Calculated properties

Calculations on the band of the torsion of OH bonded to Si (one mode per cell) at the reacting site after the step O-H* + HfCl4 → O-HfCl3* + HCl on hydroxylated α-cristobalite SiO2(101) (single silanols, 4.9 OH/nm²) (1.6 nm² supercell) with rev-vdW-DF2 (remark: such values missed their lab check in r2SCAN+rVV10; the product may have lower forms) yield a ν̃_harm of 501 1/cm.
Calculations on the band of the antisymmetric B-H stretch of BH2 bonded to two Si (one mode per cell) at the reacting site after the step B2H6(g) → BH3* + BH3(g) (at the two atoms of one dimer (bare Si and bare Si)) on Si(001)-2×1 with adsorbed H on all spectator sites (2.4 nm² supercell) with PBEsol (remark: the product may have lower forms) yield a ν̃_harm of 2546 1/cm.
With PBEsol, we obtain for the band of the bend of OH bonded to two Hf (the highest in wavenumber of 5 such; one mode per cell) at the reacting site after the step O-H* + HfI4 → O-HfI3* + HI on hydroxylated (-111) surface of monoclinic HfO2 with 2.3 terminal OH/nm² and 2.3 bridging OH/nm² (1.3 nm² supercell) (remark: such values missed their lab check in r2SCAN+rVV10; the product may have lower forms) a ν̃_harm of 1156 1/cm.
With PBEsol at r²SCAN's lattice, we obtain for interstitial Si in beta-Si3N4 (P63/m) (charge +3, Cs symmetry, local vibrational mode: the highest of 2 found about its light atoms, mostly of atoms other than the defect's Si, in a phonon gap) (remark: its lab check passed, but had no case like this; further local modes may be missing; may lie within the host's longitudinal optical band) a ν_harm of 772 1/cm.